{"compound": "CdTi₂C MAX phase", "method": "r2SCAN", "electrical resistivity of a square nanowire 8 nm wide at room temperature (r2SCAN, with any SOC correction) [uOhm cm]": 19.5, "Drude relaxation time at room temperature (r2SCAN, with any spin-orbit correction) [fs]": 17.3, "phonon-limited resistivity at 77 K from the Ziman formula (r2SCAN, including any spin-orbit correction) [uOhm cm]": 2.06, "unscreened plasma frequency (r2SCAN, spin-orbit corrected where applicable) [eV]": 4.18, "d ln ρ_e-ph/dT at room temperature (r2SCAN, SOC-corrected where applicable) [% per K]": 0.405, "maximum-to-minimum directional resistivity ratio": 5.45}
{"compound": "AlZn₁₁Y", "space_group": "C2/m", "method": "r2SCAN", "electrical resistivity of a square nanowire 8 nm wide at room temperature (r2SCAN, with any SOC correction) [uOhm cm]": 20.2, "Drude relaxation time at room temperature (r2SCAN, with any spin-orbit correction) [fs]": 10.9, "phonon-limited resistivity at 77 K from the Ziman formula (r2SCAN, including any spin-orbit correction) [uOhm cm]": 2.54, "unscreened plasma frequency (r2SCAN, spin-orbit corrected where applicable) [eV]": 5.72, "d ln ρ_e-ph/dT at room temperature (r2SCAN, SOC-corrected where applicable) [% per K]": 0.353, "maximum-to-minimum directional resistivity ratio from r2SCAN with any spin-orbit coupling correction": 1.61}
{"compound": "Y2GeAs", "space_group": "Cmcm", "method": "r2SCAN", "electrical resistivity of a square nanowire 8 nm wide at room temperature (r2SCAN, with any SOC correction) [uOhm cm]": 57.7, "Drude relaxation time at room temperature (r2SCAN, with any spin-orbit correction) [fs]": 11.1, "phonon-limited resistivity at 77 K from the Ziman formula (r2SCAN, including any spin-orbit correction) [uOhm cm]": 10.06, "unscreened plasma frequency (r2SCAN, spin-orbit corrected where applicable) [eV]": 2.80, "d ln ρ_e-ph/dT at room temperature (r2SCAN, SOC-corrected where applicable) [% per K]": 0.354, "maximum-to-minimum directional resistivity ratio": 2.11}
{"compound": "InZr₂C MAX phase", "method": "r2SCAN", "electrical resistivity of a square nanowire 8 nm wide at room temperature (r2SCAN, with any SOC correction) [uOhm cm]": 21.4, "Drude relaxation time at room temperature (r2SCAN, with any spin-orbit correction) [fs]": 21.9, "phonon-limited resistivity at 77 K from the Ziman formula (r2SCAN, including any spin-orbit correction) [uOhm cm]": 2.02, "unscreened plasma frequency (r2SCAN, spin-orbit corrected where applicable) [eV]": 3.84, "d ln ρ_e-ph/dT at room temperature (r2SCAN, SOC-corrected where applicable) [% per K]": 0.393, "maximum-to-minimum directional resistivity ratio from r2SCAN with any spin-orbit coupling correction": 5.70}
{"compound": "LaBa₃O₄", "space_group": "C2/m", "method": "r2SCAN", "electrical resistivity of a square nanowire 8 nm wide at room temperature (r2SCAN, with any SOC correction) [uOhm cm]": 58.9, "Drude relaxation time at room temperature (r2SCAN, with any spin-orbit correction) [fs]": 11.9, "phonon-limited resistivity at 77 K from the Ziman formula (r2SCAN, including any spin-orbit correction) [uOhm cm]": 4.10, "unscreened plasma frequency (r2SCAN, spin-orbit corrected where applicable) [eV]": 3.52, "phonon-limited temperature coefficient of resistivity α (300 K) [% per K]": 0.385, "maximum-to-minimum directional resistivity ratio from r2SCAN with any spin-orbit coupling correction": 1.19}
{"compound": "Mg₅SrSi₂", "space_group": "Immm", "method": "r2SCAN", "electrical resistivity of a square nanowire 8 nm wide at room temperature (r2SCAN, with any SOC correction) [uOhm cm]": 73.2, "Drude relaxation time at room temperature (r2SCAN, with any spin-orbit correction) [fs]": 16.4, "Ziman resistivity ρ_e-ph at T = 77 K [uOhm cm]": 5.63, "unscreened plasma frequency (r2SCAN, spin-orbit corrected where applicable) [eV]": 2.51, "d ln ρ_e-ph/dT at room temperature (r2SCAN, SOC-corrected where applicable) [% per K]": 0.381, "maximum-to-minimum directional resistivity ratio from r2SCAN with any spin-orbit coupling correction": 1.50}
{"compound": "RhNi₃Y₄", "space_group": "Pmm2", "method": "r2SCAN", "electrical resistivity of a square nanowire 8 nm wide at room temperature (r2SCAN, with any SOC correction) [uOhm cm]": 32.3, "Drude relaxation time at room temperature [fs]": 10.6, "phonon-limited resistivity at 77 K from the Ziman formula (r2SCAN, including any spin-orbit correction) [uOhm cm]": 6.43, "plasma energy ħω_p (r2SCAN) [eV]": 3.69, "d ln ρ_e-ph/dT at room temperature (r2SCAN, SOC-corrected where applicable) [% per K]": 0.350, "maximum-to-minimum directional resistivity ratio from r2SCAN with any spin-orbit coupling correction": 2.99}
{"compound": "CuAsSe", "space_group": "Pmn2₁", "method": "r2SCAN", "electrical resistivity of a square nanowire 8 nm wide at room temperature (r2SCAN, with any SOC correction) [uOhm cm]": 45.8, "Drude relaxation time at room temperature (r2SCAN, with any spin-orbit correction) [fs]": 9.4, "phonon-limited resistivity at 77 K from the Ziman formula (r2SCAN, including any spin-orbit correction) [uOhm cm]": 6.77, "unscreened plasma frequency (r2SCAN, spin-orbit corrected where applicable) [eV]": 3.75, "d ln ρ_e-ph/dT at room temperature (r2SCAN, SOC-corrected where applicable) [% per K]": 0.353, "maximum-to-minimum directional resistivity ratio": 1.82}
{"compound": "MoScSi", "space_group": "Pnma", "method": "r2SCAN", "electrical resistivity of a square nanowire 8 nm wide at room temperature (r2SCAN, with any SOC correction) [uOhm cm]": 35.1, "Drude relaxation time at room temperature (r2SCAN, with any spin-orbit correction) [fs]": 18.1, "phonon-limited resistivity at 77 K from the Ziman formula (r2SCAN, including any spin-orbit correction) [uOhm cm]": 2.96, "unscreened plasma frequency (r2SCAN, spin-orbit corrected where applicable) [eV]": 2.95, "d ln ρ_e-ph/dT at room temperature (r2SCAN, SOC-corrected where applicable) [% per K]": 0.396, "maximum-to-minimum directional resistivity ratio": 2.29}
{"compound": "RhMg₂Er₂", "space_group": "I4/mmm", "method": "r2SCAN", "electrical resistivity of a square nanowire 8 nm wide at room temperature (r2SCAN, with any SOC correction) [uOhm cm]": 22.0, "Drude relaxation time at room temperature (r2SCAN, with any spin-orbit correction) [fs]": 13.0, "Ziman resistivity ρ_e-ph at T = 77 K [uOhm cm]": 3.19, "unscreened plasma frequency (r2SCAN, spin-orbit corrected where applicable) [eV]": 4.74, "d ln ρ_e-ph/dT at room temperature (r2SCAN, SOC-corrected where applicable) [% per K]": 0.351, "maximum-to-minimum directional resistivity ratio from r2SCAN with any spin-orbit coupling correction": 1.55}
{"compound": "Cu₃Ni₃Ti₂", "space_group": "R32", "method": "r2SCAN", "electrical resistivity of a square nanowire 8 nm wide at room temperature (r2SCAN, with any SOC correction) [uOhm cm]": 45.6, "Drude relaxation time at room temperature (r2SCAN, with any spin-orbit correction) [fs]": 17.2, "phonon-limited resistivity at 77 K from the Ziman formula (r2SCAN, including any spin-orbit correction) [uOhm cm]": 4.62, "unscreened plasma frequency (r2SCAN, spin-orbit corrected where applicable) [eV]": 3.01, "phonon-limited temperature coefficient of resistivity α (300 K) [% per K]": 0.369, "maximum-to-minimum directional resistivity ratio from r2SCAN with any spin-orbit coupling correction": 1.64}
{"compound": "Sc4Se3S", "space_group": "Cmmm", "method": "r2SCAN", "electrical resistivity of a square nanowire 8 nm wide at room temperature (r2SCAN, with any SOC correction) [uOhm cm]": 57.1, "Drude relaxation time at room temperature (r2SCAN, with any spin-orbit correction) [fs]": 6.6, "phonon-limited resistivity at 77 K from the Ziman formula (r2SCAN, including any spin-orbit correction) [uOhm cm]": 9.58, "unscreened plasma frequency (r2SCAN, spin-orbit corrected where applicable) [eV]": 3.58, "phonon-limited temperature coefficient of resistivity α (300 K) [% per K]": 0.359, "maximum-to-minimum directional resistivity ratio from r2SCAN with any spin-orbit coupling correction": 1.84}